DFT results

orthorhombic VMo₂Al (Ama2, No. 40) was studied in r2SCAN, where its absorption cross section per particle volume (C_abs/V) for a small sphere immersed in water, 400 to 700 nm equals 9.0 μm²/μm³ and its absorption cross section per particle volume (C_abs/V) for a small sphere immersed in water, 700 to 1350 nm equals 3.4 μm²/μm³.
Within r2SCAN, orthorhombic Mg₅Pd₂Au (Pbam, No. 55) is found to have an absorption cross section per particle volume (C_abs/V) for a small sphere immersed in water, 400 to 700 nm of 23 μm²/μm³ and an absorption cross section per particle volume (C_abs/V) for a small sphere immersed in water, 700 to 1350 nm of 2.5 μm²/μm³.
Within r2SCAN, TaW (Cmme) is found to have an absorption cross section per particle volume (C_abs/V) for a small sphere immersed in water, 400 to 700 nm of 13 μm²/μm³ and an absorption cross section per particle volume (C_abs/V) for a small sphere immersed in water, 700 to 1350 nm of 4.9 μm²/μm³.
tetragonal HfNi₂Cu (I4/mmm, No. 139) was studied in r2SCAN, where its absorption cross section per particle volume (C_abs/V) for a small sphere immersed in water, 400 to 700 nm equals 12 μm²/μm³ and its absorption cross section per particle volume (C_abs/V) for a small sphere immersed in water, 700 to 1350 nm equals 3.9 μm²/μm³.
Within r2SCAN+rVV10, orthorhombic Na₂PtBr₅ (Cmcm, No. 63) is found to have an absorption cross section per particle volume (C_abs/V) for a small sphere immersed in water, 400 to 700 nm of 14 μm²/μm³ and an absorption cross section per particle volume (C_abs/V) for a small sphere immersed in water, 700 to 1350 nm of 15 μm²/μm³.
Within r2SCAN, HfAuZn3 (Pnma) is found to have an absorption cross section per particle volume (C_abs/V) for a small sphere immersed in water, 400 to 700 nm of 12 μm²/μm³ and an absorption cross section per particle volume (C_abs/V) for a small sphere immersed in water, 700 to 1350 nm of 4.3 μm²/μm³.
Within r2SCAN, tetragonal La₂Pd₄Ga₃Sb (P-4m2, No. 115) is found to have an absorption cross section per particle volume (C_abs/V) for a small sphere immersed in water, 400 to 700 nm of 25 μm²/μm³ and an absorption cross section per particle volume (C_abs/V) for a small sphere immersed in water, 700 to 1350 nm of 5.4 μm²/μm³.
Within r2SCAN, monoclinic Ca₃In₂Ga₂ (C2/m, No. 12) is found to have an absorption cross section per particle volume (C_abs/V) for a small sphere immersed in water, 400 to 700 nm of 22 μm²/μm³ and an absorption cross section per particle volume (C_abs/V) for a small sphere immersed in water, 700 to 1350 nm of 5.5 μm²/μm³.